formula  case  functional  remark  stable charge with the Fermi level at the VBM of amorphous HfO2 [e]  stable charge with the Fermi level at the CBM of amorphous HfO2 [e]
near-interface oxygen vacancy in a-HfO$_2$/a-Al$_2$O$_3$  within a-Al$_2$O$_3$, 3.0 Å beyond interface 1, first shell of 3 Al  hybrid DFT (HSE06)  one site in one model; shallow levels aren't counted; a lower structure may be missing  2  0.00
Ta_Hf near the a-HfO$_2$/a-SiO$_2$ interface  within a-HfO$_2$, 0.1 Å beyond interface 2, first shell of 7 O  HISS  one site in one model; shallow levels aren't counted; includes a wider rearrangement of the stack  1  -3